crystal & symmetry & functional & tuned short-range exact-exchange admixture [%] & mean-square spread of the Wannier orbital chosen for optimal tuning [Å²] \\
\hline
MgWO$_4$ & Cmmm, No. 65 & an optimally tuned hybrid (PBE-based) & 23.3 & 1.13 \\
β-Bi$_2$Ti$_4$O$_{11}$ & - & an optimally tuned hybrid (PBE-based) & 19.4 & 1.24 \\
CsK(ClO$_4$)$_2$ & P2$_1$/m, No. 11 & an optimally tuned hybrid (PBE-based) & 46.2 & 2.65 \\
La2SiO4Se & Pbcm & an optimally tuned hybrid (PBE-based) & 36.1 & 2.68 \\
CdAlSbTe & R3m, No. 160 & an optimally tuned hybrid (PBE-based) & 29.0 & 4.02 \\
Ag$_2$Nb$_4$O$_{11}$ & Cc, No. 9 & an optimally tuned hybrid (PBE-based) & 45.7 & 0.70 \\
NaInS$_2$ & R$\bar{3}$m, No. 166 & an optimally tuned hybrid (PBE-based) & 25.3 & 2.46 \\
Li$_3$Sb$_{17}$S$_{27}$ & P1, No. 1 & an optimally tuned hybrid (PBE-based) & 25.0 & 2.21 \\
SrMg2V2O8 & I41cd & an optimally tuned hybrid (PBE-based) & 23.4 & 1.11 \\
YVO4 & Cmcm & an optimally tuned hybrid (PBE-based) & 22.4 & 1.06 \\
Lu$_6$In$_5$BO$_{18}$ & Cm, No. 8 & an optimally tuned hybrid (PBE-based) & 28.3 & 1.17 \\
Ta2P4O15 & P21 & an optimally tuned hybrid (PBE-based) & 28.8 & 1.11 \\
NaSbTe2 & R-3m & an optimally tuned hybrid (PBE-based) & 21.6 & 4.68 \\
SrPb$_3$S$_4$ & R$\bar{3}$m, No. 166 & an optimally tuned hybrid (PBE-based) & 19.7 & 4.60 \\
HfSe2S & P21/m & an optimally tuned hybrid (PBE-based) & 30.0 & 2.54 \\
K2NiF4-type Ba$_2$ZrO$_4$ & - & an optimally tuned hybrid (PBE-based) & 23.3 & 1.63 \\